Relaxed structures from a DFT study of SiH3N(CH3)2 adsorbed on Sc/Si-terminated ScSi(010) (axes c < a < b)

They can include metastable forms and reference structures, such as a clean host or a free molecule. Learned potentials proposed many of the starting structures, and made any amorphous part.

A slab (C2H9NSc32Si33), relaxed in rev-vdW-DF2 with the first 32 atoms held:
77
Lattice="10.8048 0 0 -0.896 10.7675 0 0 0 25" pbc="T T F"
Sc 0.619 0.673 6
Sc 6.022 0.673 6
Sc 3.096 3.365 6
Sc 8.499 3.365 6
Sc 0.171 6.057 6
Sc 5.574 6.057 6
Sc 2.648 8.749 6
Sc 8.051 8.749 6
Si 3.321 0.673 6.562
Si 8.723 0.673 6.562
Si 0.395 3.365 6.562
Si 5.798 3.365 6.562
Si 2.873 6.057 6.562
Si 8.275 6.057 6.562
Si -0.053 8.749 6.562
Si 5.35 8.749 6.562
Si 4.559 2.019 8.182
Si 9.961 2.019 8.182
Si 1.634 4.711 8.182
Si 7.036 4.711 8.182
Si 4.111 7.403 8.182
Si 9.514 7.403 8.182
Si 1.186 10.095 8.182
Si 6.588 10.095 8.182
Sc 1.858 2.019 8.744
Sc 7.26 2.019 8.744
Sc 4.335 4.711 8.744
Sc 9.738 4.711 8.744
Sc 1.41 7.403 8.744
Sc 6.812 7.403 8.744
Sc 3.887 10.095 8.744
Sc 9.289 10.095 8.744
Sc 4.564 2.014 10.931
Sc 9.936 2.016 10.947
Sc 1.627 4.714 10.933
Sc 7.062 4.717 10.945
Sc 4.115 7.424 10.941
Sc 9.523 7.397 10.944
Sc 1.178 10.069 10.941
Sc 6.58 10.104 10.943
Si 1.811 1.971 11.446
Si 4.384 4.755 11.449
Si 7.248 2.03 11.52
Si 9.746 4.703 11.517
Si 1.418 7.392 11.513
Si 6.816 7.407 11.493
Si 3.878 10.104 11.509
Si 9.282 10.091 11.494
Si 3.095 3.365 12.868
Si 5.588 6.07 13.148
Si 0.603 0.661 13.154
Si 6.009 0.682 13.16
Si 8.495 3.366 13.186
Si 0.182 6.047 13.166
Si 2.649 8.748 13.173
Si 8.05 8.75 13.159
Sc 3.283 0.709 13.619
Sc 8.716 0.665 13.583
Sc 2.9 6.017 13.628
Sc 8.282 6.066 13.579
Sc -0.057 8.745 13.584
Sc 5.354 8.754 13.577
Sc 0.429 3.339 13.652
Sc 5.757 3.39 13.699
Si 3.1 3.363 15.193
H 3.156 1.759 15.408
H 3.001 4.965 15.432
H 1.575 3.297 15.619
N 4.809 3.413 15.938
H 4.982 1.308 16.233
H 4.865 5.529 16.155
C 5.293 2.247 16.704
H 6.396 2.256 16.74
C 5.232 4.629 16.659
H 6.335 4.684 16.686
H 4.915 2.271 17.744
H 4.864 4.616 17.703

A slab (C2H9NSc32Si33), relaxed in rev-vdW-DF2 with the first 32 atoms held:
77
Lattice="10.8048 0 0 -0.896 10.7675 0 0 0 25" pbc="T T F"
Sc 0.619 0.673 6
Sc 6.022 0.673 6
Sc 3.096 3.365 6
Sc 8.499 3.365 6
Sc 0.171 6.057 6
Sc 5.574 6.057 6
Sc 2.648 8.749 6
Sc 8.051 8.749 6
Si 3.321 0.673 6.562
Si 8.723 0.673 6.562
Si 0.395 3.365 6.562
Si 5.798 3.365 6.562
Si 2.873 6.057 6.562
Si 8.275 6.057 6.562
Si -0.053 8.749 6.562
Si 5.35 8.749 6.562
Si 4.559 2.019 8.182
Si 9.961 2.019 8.182
Si 1.634 4.711 8.182
Si 7.036 4.711 8.182
Si 4.111 7.403 8.182
Si 9.514 7.403 8.182
Si 1.186 10.095 8.182
Si 6.588 10.095 8.182
Sc 1.858 2.019 8.744
Sc 7.26 2.019 8.744
Sc 4.335 4.711 8.744
Sc 9.738 4.711 8.744
Sc 1.41 7.403 8.744
Sc 6.812 7.403 8.744
Sc 3.887 10.095 8.744
Sc 9.289 10.095 8.744
Sc 4.56 1.998 10.913
Sc 9.941 2.023 10.939
Sc 1.632 4.703 10.925
Sc 7.062 4.733 10.93
Sc 9.524 7.403 10.942
Sc 6.573 10.114 10.943
Sc 4.106 7.416 10.957
Sc 1.187 10.066 10.95
Si 1.833 1.979 11.434
Si 7.248 2.036 11.521
Si 4.357 4.727 11.472
Si 9.745 4.711 11.509
Si 1.429 7.387 11.546
Si 6.807 7.417 11.488
Si 9.286 10.101 11.492
Si 3.869 10.097 11.551
Si 3.106 3.29 12.915
Si 0.617 0.682 13.139
Si 0.164 6.066 13.149
Si 5.584 6.098 13.145
Si 6.012 0.689 13.174
Si 8.516 3.376 13.174
Si 2.645 8.727 13.234
Si 8.043 8.759 13.158
Sc 8.728 0.679 13.584
Sc 0.475 3.403 13.608
Sc 5.757 3.426 13.632
Sc 8.27 6.068 13.58
Sc -0.074 8.76 13.587
Sc 5.357 8.756 13.6
Sc 3.287 0.77 13.758
Sc 2.866 5.811 13.773
H 2.11 4.41 15.154
Si 3.77 3.76 15.542
H 5.332 3.232 15.569
N 3.164 1.989 15.847
H 1.09 2.504 15.924
H 5.092 1.182 16.267
C 1.846 1.954 16.508
H 1.486 0.916 16.607
C 4.095 1.235 16.725
H 3.712 0.207 16.868
H 3.821 4.219 16.997
H 1.888 2.417 17.513
H 4.191 1.704 17.722

A slab (C2H9NSc32Si33), relaxed in rev-vdW-DF2 with the first 32 atoms held:
77
Lattice="10.8048 0 0 -0.896 10.7675 0 0 0 25" pbc="T T F"
Sc 0.619 0.673 6
Sc 6.022 0.673 6
Sc 3.096 3.365 6
Sc 8.499 3.365 6
Sc 0.171 6.057 6
Sc 5.574 6.057 6
Sc 2.648 8.749 6
Sc 8.051 8.749 6
Si 3.321 0.673 6.562
Si 8.723 0.673 6.562
Si 0.395 3.365 6.562
Si 5.798 3.365 6.562
Si 2.873 6.057 6.562
Si 8.275 6.057 6.562
Si -0.053 8.749 6.562
Si 5.35 8.749 6.562
Si 4.559 2.019 8.182
Si 9.961 2.019 8.182
Si 1.634 4.711 8.182
Si 7.036 4.711 8.182
Si 4.111 7.403 8.182
Si 9.514 7.403 8.182
Si 1.186 10.095 8.182
Si 6.588 10.095 8.182
Sc 1.858 2.019 8.744
Sc 7.26 2.019 8.744
Sc 4.335 4.711 8.744
Sc 9.738 4.711 8.744
Sc 1.41 7.403 8.744
Sc 6.812 7.403 8.744
Sc 3.887 10.095 8.744
Sc 9.289 10.095 8.744
Sc 4.548 2.015 10.933
Sc 9.952 2.015 10.942
Sc 1.636 4.726 10.938
Sc 7.029 4.692 10.937
Sc 4.123 7.406 10.935
Sc 9.523 7.403 10.939
Sc 1.188 10.109 10.933
Sc 6.585 10.079 10.934
Si 1.848 2.032 11.508
Si 7.255 2.011 11.484
Si 4.333 4.711 11.498
Si 9.735 4.704 11.524
Si 1.416 7.413 11.47
Si 6.819 7.385 11.516
Si 3.886 10.092 11.489
Si 9.289 10.095 11.503
Si 3.108 3.355 13.132
Si 0.19 6.114 13.106
Si 0.619 0.688 13.166
Si 6.021 0.669 13.15
Si 8.48 3.311 13.153
Si 5.562 6.053 13.15
Si 2.646 8.743 13.153
Si 8.05 8.739 13.163
Sc 3.33 0.665 13.574
Sc 8.715 0.661 13.577
Sc 5.806 3.363 13.588
Sc 2.861 6.051 13.595
Sc 5.339 8.749 13.581
Sc -0.048 8.763 13.575
Sc 0.385 3.43 13.701
Sc 8.299 6.003 13.673
H 8.089 5.441 15.524
H 1.492 5.925 15.709
N 0.658 3.99 15.846
Si 9.651 4.788 15.784
H 2.701 4.583 15.983
C 1.684 4.962 16.226
H 0.022 2.047 16.408
H 1.77 2.345 16.604
H 9.03 3.708 16.628
C 0.767 2.801 16.701
H 10.04 5.948 16.677
H 1.658 5.188 17.31
H 0.598 3.049 17.768

A slab (C2H9NSc32Si33), relaxed in rev-vdW-DF2 with the first 32 atoms held:
77
Lattice="10.8048 0 0 -0.896 10.7675 0 0 0 25" pbc="T T F"
Sc 0.619 0.673 6
Sc 6.022 0.673 6
Sc 3.096 3.365 6
Sc 8.499 3.365 6
Sc 0.171 6.057 6
Sc 5.574 6.057 6
Sc 2.648 8.749 6
Sc 8.051 8.749 6
Si 3.321 0.673 6.562
Si 8.723 0.673 6.562
Si 0.395 3.365 6.562
Si 5.798 3.365 6.562
Si 2.873 6.057 6.562
Si 8.275 6.057 6.562
Si -0.053 8.749 6.562
Si 5.35 8.749 6.562
Si 4.559 2.019 8.182
Si 9.961 2.019 8.182
Si 1.634 4.711 8.182
Si 7.036 4.711 8.182
Si 4.111 7.403 8.182
Si 9.514 7.403 8.182
Si 1.186 10.095 8.182
Si 6.588 10.095 8.182
Sc 1.858 2.019 8.744
Sc 7.26 2.019 8.744
Sc 4.335 4.711 8.744
Sc 9.738 4.711 8.744
Sc 1.41 7.403 8.744
Sc 6.812 7.403 8.744
Sc 3.887 10.095 8.744
Sc 9.289 10.095 8.744
Sc 4.547 2.022 10.936
Sc 9.95 2.004 10.934
Sc 1.64 4.702 10.944
Sc 7.037 4.716 10.945
Sc 4.124 7.414 10.931
Sc 1.177 10.094 10.946
Sc 6.574 10.1 10.928
Sc 9.52 7.39 10.973
Si 1.847 2.009 11.513
Si 7.25 2.03 11.487
Si 4.34 4.714 11.499
Si 9.733 4.687 11.499
Si 1.443 7.42 11.453
Si 6.809 7.402 11.502
Si 3.873 10.1 11.497
Si 9.282 10.092 11.494
Si 8.475 3.361 13.133
Si 0.252 6.03 13.051
Si 8.002 8.788 13.106
Si 0.613 0.639 13.174
Si 6.009 0.686 13.157
Si 3.101 3.358 13.158
Si 5.588 6.066 13.165
Si 2.624 8.746 13.163
Sc 3.318 0.662 13.587
Sc 8.703 0.679 13.566
Sc 5.798 3.375 13.586
Sc 2.887 6.063 13.565
Sc -0.126 8.658 13.638
Sc 5.327 8.766 13.575
Sc 0.375 3.354 13.665
Sc 8.347 6.128 13.707
H 9.624 7.266 14.88
Si 10.319 5.544 15.377
H 8.788 5.409 15.748
N 0.074 3.834 15.902
H 8.917 3.051 16.067
H 2.09 4.447 16.181
H 0.276 6.348 16.392
H 10.214 1.957 16.641
C 9.876 3.009 16.6
H 1.732 2.802 16.742
C 1.327 3.827 16.675
H 9.72 3.36 17.639
H 1.17 4.213 17.701
